Simulation summary

compound; system; theory; remark; result
dried non-crystalline SiO₂ with strained, surface-exposed Si and free OH at an areal density of 1.4 nm⁻²; "Cl atom (bonded to Ta; one of 5 alike) of intact adsorbed TaCl5, surface coverage 0.69 nm⁻²"; r²SCAN ΔSCF on r²SCAN+rVV10 geometries; "its lab check passed, but had no case like this; one small patch, and a learned potential made the glass; the surface is metastable, as it has a lower form; at best metastable, as a reacted form is lower; a bond of the surface opens"; core-level Cl 2p3/2 binding energy (from the vacuum level of the adsorbate-free surface, calibrated to one measured line) 203.15 eV
O(2×2)/Ru(0001) surface with hcp-site O at 1/4 ML coverage; Cl atom (bonded to 3 Ru of the surface) of reacted MoOCl4 (split into Cl3MoO (on O and Ru) and Cl (on Ru)), surface coverage 0.99 nm⁻²; PBEsol ΔSCF on r²SCAN+rVV10 geometries; "its lab check passed, but had no case like this; other products may be lower"; core-level Cl 2p3/2 binding energy (from the Fermi level, calibrated to one measured line) 198.59 eV